| Crystal | Symmetry | Case | Theory | Result |
|---|---|---|---|---|
| Ti₃CN₂ | I4/mmm | - | r²SCAN | theoretical density 5.25 g cm⁻³; formation energy with respect to competing phases 6 meV per atom; cohesive energy per atom 6.86 eV atom⁻¹; D(E_F) 0.34 per eV per atom |
| NiAl₇ | Fm3̄m | - | r²SCAN | average volume per atom 14.9 Å3/atom |
| RbInO₂ | Pna2₁ | - | r²SCAN | E_form -1.68 eV atom⁻¹ |
| ordered Mg₀.₄Cd₀.₆Te₀.₂S₀.₈ | I4̄m2 | - | DD-r²SCANH with spin-orbit coupling | minimum direct energy gap less the fundamental gap with the dielectric-dependent hybrid DD-r²SCANH 0.00 eV |
| α-GeSe | - | - | vdW-DF3-opt2 | net magnetization 0.00 μ_B/atom |
| AgBeAlTe₃ | Cc | - | r²SCAN+rVV10 | computed band gap E_g 1.62 eV |
| CuV₂O₆ | C2/c | (1 0 1) surface plane | r²SCAN | specific surface energy 0.49 J/m² |
| ordered Ga₀.₅Al₀.₅Sb | I4̄2d | - | r²SCAN+rVV10 | average volume per atom 28.8 Å3/atom |